SnNi6As (P4/mmm) by DFT (r2SCAN) => DOS(EF) (with SOC) 0.51 per eV per atom
AuFeLa2C (P4/mmm) by DFT (r2SCAN) => DOS(EF) (with SOC) 0.53 per eV per atom
IrCoMnTa (Pmmm) by DFT (r2SCAN) => DOS(EF) (with SOC) 0.44 per eV per atom, spin-orbit-corrected cohesive energy E_coh 5.82 eV per atom
Rh5Ta2Ge (Pbam) by DFT (r2SCAN) => DOS(EF) (with SOC) 0.65 per eV per atom